Simulation summary

PBEsol ΔSCF on r²SCAN+rVV10 geometries gives an O atom (in C3H9O3Ti; bonded to C and Ti; one of 2 alike) of the adsorbed product of the step O-H* + Ti(OMe)4 → O-Ti(OMe)3* + MeOH on hydroxylated (001) surface of anatase TiO2 with 4.7 terminal OH groups per nm² (adsorbed at an areal density of 0.78/nm²) (remark: its lab check passed, but had no case like this; the real surface's full reconstruction is left out; the product may have lower forms) a core-level O 1s binding energy (from the vacuum level of the adsorbate-free surface, calibrated to one measured line) of 537.12 eV and a core-level O 1s binding-energy shift (relative to the substrate's own line) of 1.44 eV.
PBEsol ΔSCF on r²SCAN+rVV10 geometries predicts that a surface O atom (bonded to 2 Al; 4.8 Å below the adsorbate-free surface's top heavy atom) beside the adsorbed product of the step O-H* + InMe3 → O-InMe2* + CH4 on amorphous Al2O3 bearing 7.2 OH groups per square nanometer (adsorbed at an areal density of 0.90/nm²) (remark: its lab check passed, but had no case like this; one small patch, and a learned potential made the glass; the surface is metastable, as it has a lower form; the product may have lower forms) has a core-level O 1s binding energy (from the vacuum level of the adsorbate-free surface, calibrated to one measured line) of 534.76 eV and a core-level O 1s binding-energy shift (relative to the substrate's own line) of -1.28 eV.
PBEsol ΔSCF on r²SCAN+rVV10 geometries predicts that an O atom (in HO2; bonded to O, and to Si of the surface) of reacted O3 (split into OH (with H from the slab, on Si) and HO2 (with H from the slab, on Si)) on α-cristobalite SiO2(101) containing 4.9 Si–H bonds per nm² (adsorbed at an areal density of 0.61/nm²) (remark: its lab check passed, but had no case like this; other products may be lower; less sure, as electrons probably drifted into a level that the hole pulls down) has a core-level O 1s binding energy (from the vacuum level of the adsorbate-free surface, calibrated to one measured line) of 538.88 eV and a core-level O 1s binding-energy shift (relative to the substrate's own line) of 1.18 eV.
r²SCAN ΔSCF on r²SCAN+rVV10 geometries predicts that an O atom (in C6H15O3Ti; bonded to H and Ti, and to Hf of the surface) of the adsorbed product of the step O-Ti(OiPr)3* + H2O → O-Ti(OH)(OiPr)2* + iPrOH (earlier: Ti(OiPr)4 binds at O-H and loses OiPr as iPrOH) on hydroxylated monoclinic HfO2 (-111) facet with 2.3 terminal OH and 2.3 μ-OH groups per nm² (adsorbed at an areal density of 0.76/nm²) (remark: its lab check passed, but had no case like this; the product may have lower forms) has a core-level O 1s binding energy (from the vacuum level of the adsorbate-free surface, calibrated to one measured line) of 537.23 eV, a core-level O 1s binding-energy shift (relative to the substrate's own line) of 2.03 eV, an initial-state part of the O 1s shift (relative to the substrate's own line) of 0.98 eV and a final-state (screening) part of the O 1s shift (relative to the substrate's own line) of 1.05 eV.
r²SCAN ΔSCF on r²SCAN+rVV10 geometries gives an O atom (bonded to H and C, and to Cu of the surface) of intact adsorbed tBuOH on adsorbate-free Cu(111) (adsorbed at an areal density of 1.14/nm²) (remark: its lab check passed, but had no case like this) a core-level O 1s binding energy (from the Fermi level, calibrated to one measured line) of 532.69 eV.
r²SCAN ΔSCF gives an added O atom (bonded to 4 Ti at 1.90 to 2.01 Å; 2.6 Å into the electrode from the electrode's outer plane that the polarization points towards) at interstitial O (2.6 Å into the electrode from the electrode's outer plane that the polarization points towards) in a stack of TiN(111)–Hf0.5Zr0.5O2–TiN(111) sandwich structure with Hf0.5Zr0.5O2 in the orthorhombic phase (remark: atoms' shifts narrowly missed their lab check; one small model of the interface; a lower structure may be missing; the stack's own moments are left out) a core-level O 1s binding energy (from the Fermi level, calibrated to one measured line) of 530.32 eV.
r²SCAN ΔSCF on r²SCAN+rVV10 geometries predicts that a surface O atom (bonded to H and Zn, and to Sn of the adsorbate; donating an H bond to O; 0.1 Å below the adsorbate-free surface's top heavy atom; one of 2 alike) beside the adsorbed product of the step O-H* + Sn(NMe2)4 → O-Sn(NMe2)3* + HNMe2 on hydroxylated wurtzite ZnO(10-10), with 3.0 terminal OH, 3.0 bridging OH and 3.0 H2O per nm² (coverage 0.75 per nm²) (remark: its lab check passed, but had no case like this; the product may have lower forms) has a core-level O 1s binding energy (from the vacuum level of the adsorbate-free surface, calibrated to one measured line) of 535.91 eV, a core-level O 1s binding-energy shift (relative to the substrate's own line) of 0.96 eV, an initial-state part of the O 1s shift (relative to the substrate's own line) of 0.18 eV and a final-state (screening) part of the O 1s shift (relative to the substrate's own line) of 0.78 eV.
PBEsol ΔSCF on r²SCAN+rVV10 geometries gives a surface O atom (bonded to 2 La, and to Al of the adsorbate; 0.1 Å below the adsorbate-free surface's top heavy atom; one of 2 alike) beside the adsorbed product of the step O-H* + O-AlMeCl* → (O)2AlCl* + CH4 (earlier: AlMe2Cl monomer binds at O-H and loses Me as CH4) on hydroxylated hexagonal La2O3(0001), with 10.0 OH per nm² (coverage 0.83 per nm²) (remark: its lab check passed, but had no case like this; one of several forms of this termination; the surface is metastable, as it has a lower form; the product may have lower forms; a little less sure, as it converged slowly) a core-level O 1s binding energy (from the vacuum level of the adsorbate-free surface, calibrated to one measured line) of 532.69 eV.